HSE06 on r²SCAN geometries predicts that an extra Ca atom in amorphous Ta2O5 (charge +2, Fermi level at mid-gap, mean over cells' lowest sites) (remark: not checked against measurements; a learned potential made the glass) has a dissolution energy with respect to a free Ca atom of -7.97 eV. optB86b-vdW on r²SCAN geometries predicts that an Al substitutional on Ta in N3Ta4 [I4/mmm, No. 139] (ordered alloy, lowest-energy inequivalent site, rich limits from the pure elements or spontaneous vacancy formation, competing phases ignored) (remark: not checked against measurements) has a heat of solution of bulk aluminum at the Ta-rich limit of 0.58 eV and a heat of solution of bulk aluminum at the N-rich limit of -0.21 eV. r²SCAN on r²SCAN+rVV10 geometries gives one HF molecule in Si28B6P4O75 glass (a borophosphosilicate with Si, B and P in the atomic proportions 14:3:2) (guest in the most stable position of one cell, its centre 2.1 Å from the nearest atom of the empty glass, nearest guest–host pair H–O at 1.39 Å) (remark: not checked against measurements; the glass is a bond-switching model; for the intact gas, which may also react with the glass) an incorporation energy E_inc (free-gas reference, negative means bound) of -0.55 eV. PBEsol on r²SCAN geometries gives titanium interstitial in amorphous W36Si14N50 (relaxed from the largest voids, site-averaged) (remark: not checked against measurements; a learned potential made the glass; the glass settled further at some sites) a heat of solution relative to bulk Ti of -2.41 eV. r²SCAN+rVV10 predicts that one He atom in organosilicate glass (SiCOH) with two methyl groups to three Si (modelled as Si27C18O45H54) (at one cell's lowest site, centred 3 Å from the nearest atom of the undisturbed glass, closest contact He to H 3.01 Å) (remark: not checked against measurements; the glass is a bond-switching model) has an incorporation energy E_inc (free-gas reference, negative means bound) of -0.04 eV and a change in zero-point energy on dissolution of 0.01 eV. HSE06 on r²SCAN geometries gives an extra Zn atom in organosilicate glass (SiCOH) with CH2 as a quarter of its bridges (charge 0, mean over cells' lowest sites) (remark: not checked against measurements; the glass is a bond-switching model) a dissolution energy with respect to a free Zn atom of 0.16 eV. r²SCAN+rVV10 gives one CH4 molecule in SiO2 glass (guest in the most stable position of one cell, its centre 3.38 Å from the nearest atom of the empty glass, nearest guest–host pair H–O at 2.82 Å) (remark: not checked against measurements; a learned potential made the glass) an incorporation energy E_inc (free-gas reference, negative means bound) of -0.30 eV and a change in zero-point energy on dissolution of 0.03 eV. RPBE on rescaled r²SCAN geometries predicts that the V_Mo–O complex in AlMo3 [Pm-3n, No. 223] (O coordinated by 1 Al and 3 Mo, vacancy formation energy included, O from H2O releasing H2, removed Mo referenced to elemental Mo) (remark: not checked against measurements) has a dissolution energy neglecting zero-point vibrations of 3.73 eV and an energy of solution corrected for zero-point vibrations using r2SCAN frequencies of 3.51 eV. r²SCAN+rVV10 on r²SCAN geometries gives an extra Ru atom in amorphous La2Si2O7 (charge 0, mean over cells' lowest sites) (remark: not checked against measurements; a learned potential made the glass) a heat of solution relative to bulk Ru of 3.27 eV and a dissolution energy with respect to a free Ru atom of -3.40 eV. RPBE on r²SCAN geometries gives an Ag substitutional on N in AlN2Ti [I4_1/amd, No. 141] (atomically ordered alloy) (remark: not checked against measurements) an E_sol(Ag) vs. bulk Ag and N2 of 9.56 eV. HSE06 on r²SCAN geometries gives zinc interstitial in amorphous LaAlO3 (charge state q = +1, electron chemical potential at midgap, average over the cells' most stable sites) (remark: not checked against measurements; a learned potential made the glass) a dissolution energy with respect to a free Zn atom of -0.07 eV. RPBE on r²SCAN geometries predicts that a Cu interstitial in N6Ta5 [P6_3/mcm, No. 193] (remark: not checked against measurements) has a heat of solution of Cu from bulk copper of 2.95 eV. PBEsol on r²SCAN geometries predicts that Co at a substitutional site in Nb [Im-3m, No. 229] (remark: not checked against measurements) has a heat of solution of Co from bulk cobalt of -0.06 eV. RPBE on r²SCAN geometries gives gold interstitial in amorphous TiSi (relaxed from the largest voids, site-averaged) (remark: not checked against measurements; a learned potential made the glass) a heat of solution relative to bulk Au of 0.49 eV. r2SCAN predicts that a S interstitial in Ir [Fm-3m, No. 225] (ground-state site, S–Ir coordination number 6, sulfur uptake from H2S with H2 evolution) (remark: not checked against measurements; the small cell strains the interstitial, raising its energy) has a dissolution energy neglecting zero-point vibrations of 5.26 eV and a ZPE-corrected solution energy of 5.21 eV. r2SCAN predicts that niobium interstitial in amorphous Ta4N5 (relaxed from the largest voids, site-averaged) (remark: not checked against measurements; a learned potential made the glass) has a heat of solution relative to bulk Nb of -0.29 eV.